MgPtPd2 (space group P4/mmm) (+2% biaxial strain in the (001) plane) was studied in vdW-DF-cx, where its density of states N(E) averaged over approximately E<sub>F</sub> ± 0.2 eV equals 0.912 states/eV per atom, its mean Fermi speed equals 3.747 10⁵ m/s, its energy relative to the unstrained structure equals 3.060 meV/atom and its mean biaxial stress (tension positive) equals 1.941 GPa.